First-principles data

1. GaCoY (space group P6̄2m), (101̄0) surface, film thickness 17.9 Å: DFT (r2SCAN) ⟨d_NN⟩ 2.608 Å, film thickness t from the outermost nuclear positions 16.59 Å, minimum atomic pair distance r_min 2.490 Å
2. CuCN₂ (copper carbodiimide) (space group Cmcm), (100) surface, film thickness 4.5 Å: DFT (r2SCAN) ⟨d_NN⟩ 1.398 Å, film thickness t from the outermost nuclear positions 3.116 Å, minimum atomic pair distance r_min 1.228 Å